The reaction OMe* + HfCl4 → Cl* + HfCl3(OMe) on OCH3-covered SiO2(101) in the α-cristobalite phase with an areal density of 4.9 OCH3/nm² (1.63 nm² periodic slab model) was studied in rev-vdW-DF2//r2SCAN+rVV10 (remark: not checked against measurements), where its energy change of reaction from isolated reactants to adsorbed products equals 0.28 eV, its reaction energy to the fully separated products, referenced to the separated reactants equals 0.32 eV and its reaction energy for desorption of the gaseous product equals 0.04 eV.